Calculated properties

We ran PBE on orthorhombic ScFeRh (Imma, orthorhombic) (biaxially strained by -1.5% in the (001) plane) and found that its atomic volume is 15.2 A^3/atom. When rhombohedral PbSi4C5 (R3m, rhombohedral) is calculated with GFN1-xTB (tight binding), the bulk elastic modulus is 180 GPa. We ran PBE on orthorhombic ordered K0.5Li0.5TaO3 (Pmm2, orthorhombic) and found that its formation energy from the elements is -2.67 eV per atom. We ran LDA on rhombohedral Ca6ZnCoTi2O12 (R32, rhombohedral) and found that its max. atomic spin moment ms is 2.419 μ_B. We ran PBEsol on Sr2NCl (R-3m) (+1% biaxial strain in the (0001) plane) and found that its frequency of the lowest Γ-point optical mode (negative values denote imaginary frequencies) is 106.7 cm^-1, its orientationally averaged electronic relative permittivity εr,∞ is 4.823 and its n∞ (orientational average) is 2.196. When Pb2SnHgTe4 (Imm2) is calculated with r²SCAN (remark: doubtful), the D(E) averaged from about 0.4 eV below to about 0.4 eV above EF is 0.217 states/eV per atom. When tetragonal Ba2HfO4 (I4/mmm, tetragonal) (at p = 8 GPa) is calculated with PBE (remark: without LO-TO splitting), the highest phonon wavenumber at q = 0 (without LO–TO splitting) is 578 cm^-1. When cubic IrAu3N (Pm-3m, cubic) is calculated with PBE, the atomic volume is 16.0 A^3/atom. When hexagonal Co5Ru3 (P-6m2, hexagonal) is calculated with PBE, the D(E) averaged from about 0.2 eV below to about 0.2 eV above EF is 1.089 states/eV per atom, the near-EF spin polarization is -45.32 % and the max. atomic spin moment ms is 1.717 μ_B. We ran GW (G0W0@PBE) on cubic perovskite SrHfO3 and found that its computed band-gap energy is 5.43 eV. Experimentally, it has a band gap of 6.1 eV (cubic perovskite). We ran SevenNet-l3i5 (machine-learned potential) on Ga2AlAsSb2 (P3m1) (+1.5% biaxial strain in the (0001) plane) and found that its atomic volume is 28.4 A^3/atom. We ran MACE-MPA-0 (machine-learned potential) on tetragonal Pb2TiNbO6 (P4/mmm, tetragonal) and found that its frequency of the lowest Γ-point optical mode (negative values denote imaginary frequencies) is -71.94 cm^-1. When δ3-MoN (biaxially strained by -0.75% in the (0001) plane) is calculated with PET-OMAD-S (machine-learned potential), the E_strained − E_unstrained is 1.813 meV/atom and the average in-plane stress (σxx + σyy)/2 (tensile > 0) is -4.056 GPa. When trigonal PbHgSe2 (P3m1, trigonal) is calculated with r²SCAN (remark: doubtful: it includes the strain energy of another functional's geometry), the formation energy from the elements is -0.27 eV per atom. When CoNiSn2 (P-3m1) is calculated with r²SCAN, the D(E) averaged from about 0.2 eV below to about 0.2 eV above EF is 0.568 states/eV per atom and the average vF is 6.031 10⁵ m/s. We ran PET-OMAD-S (machine-learned potential) on rock-salt HfC (remark: without LO-TO splitting) and found that its highest phonon wavenumber at q = 0 (without LO–TO splitting) is 401 cm^-1.